Computed values

| Crystal | Symmetry | Case | Method | Remark | Result |
|---|---|---|---|---|---|
| Sc3BrCl7 | Cm | - | r2SCAN+rVV10 | - | layer step in vacuum level 0.08 eV; layer net moment 1 μB per formula unit; layer thickness between outermost nuclei 3.20 Å; layer spacing in the crystal 5.95 Å; shortest contact between layers 3.59 Å |
| příbramite (CuSbSe2) | Pnma | (102) surface, ending in Se over 2 Cu | r2SCAN+rVV10 | - | surface energy 0.5 J/m2 |
| dibarium silicide | No. 62 | lanthanum substituting for barium (La(Ba)), 4c position, (x, y, z) = (0.15, 0.25, 0.58), growth chemical potentials minimizing the defect's E_form | r2SCAN with HSE06 band edges | further charges may be stable; Its formation energy is below zero at every Fermi level, so either the crystal takes up this defect in bulk, or a competing phase that would limit it isn't listed | formation energy with Fermi level at valence band top (charge +1) -0.40 eV; formation energy with Fermi level at valence band top (charge 0) -0.10 eV |
| 4H-SnS2 | P63mc | S vacancy, site 2a at 0 0 0.12 | r2SCAN+rVV10 with HSE06 band edges | further charges may be stable | transition level above valence band (+2/+1) 1.22 eV; transition level below conduction band (+2/+1) 0.93 eV; transition level above valence band (+1/0) 1.34 eV; transition level below conduction band (+1/0) 0.81 eV |
| cubic Laves phase MgCu2(100) | - | top layer half a layer of Mg, then 2 Cu | DFT (r2SCAN) | - | work function 3.9 eV |
| Mo9 Se11(0001) | No. 176 | top layer Se, then 3 Mo, 3 Se and Mo3Se3 | DFT (r2SCAN) | - | work function 5.7 eV |
| Ir0.746Au0.254 | No. 225 | random mixed crystal | DFT (r2SCAN) | - | volume 15 Å³/atom |
| Ba1 Fe2 O8 P2(001) | No. 1 | top layer Fe, then 3 O, from the bulk band edges | hybrid DFT (HSE06) | - | electron affinity 2.0 eV |
| chernovite (yttrium arsenate) | - | interstitial oxygen (O(i)), defect formation energy minimized over growth conditions | r2SCAN with HSE06 band edges | - | formation energy with Fermi level in mid gap 3.29 eV |
| Lu(SeO3)F | P21/m | - | r2SCAN with HSE06 band edges | - | p type limit above valence band 0.71 eV; n type limit below conduction band 2.25 eV |
| In2 S1 Se2 | No. 109 | nitrogen substituting for selenium (N(Se)) | r2SCAN+rVV10 with HSE06 band edges | - | transition level above valence band (+1/0) 0.54 eV; transition level below conduction band (+1/0) 1.81 eV; transition level above valence band (0/-1) 1.18 eV; transition level below conduction band (0/-1) 1.18 eV |
| AlV3O9 | C2/c | F on O's site, site 8f at 0.17 0.04 0.85 | r2SCAN with HSE06 band edges | further charges may be stable | zero phonon line (hole capture at charge 0) 2.78 eV; relaxation energy (hole capture at charge 0) 0.68 eV; mean phonon energy (hole capture at charge 0) 104 meV; lower bound on the Huang Rhys factor (hole capture at charge 0) 6.6; classical barrier to nonradiative capture (hole capture at charge 0) 1.60 eV; emission peak if radiative (hole capture at charge 0) 2.09 eV |
| kyanite-type Al2GeO5 | No. 2 | hydrogen interstitial (H(i)) | DD-RSH-CAM | - | transition level above valence band (+1/-1) 6.00 eV; transition level below conduction band (+1/-1) 2.12 eV |
| O6 Sn1 Ti2 | No. 162 | aluminum substituting for titanium (Al(Ti)) | hybrid DFT (HSE06) | further charges may be stable | transition level above valence band (0/-1) 0.72 eV; transition level below conduction band (0/-1) 2.75 eV |
| gamma-manganese dioxide(001) | No. 12 | top layer O, then O and Mn and, on the other side, top layer O, then Mn | r2SCAN+U | - | mean surface energy 1.09 J/m²; filled surface states above valence top 0.20 eV; empty surface states below conduction bottom 0.30 eV; mean tensile surface stress averaged over directions 0.6 N/m |
| chalcopyrite GaSb0.5As0.5 | - | antimony-on-gallium antisite (Sb(Ga)) | r2SCAN+rVV10 with HSE06 band edges | - | emission width at 300 K (hole capture at charge 0) 0.25 eV |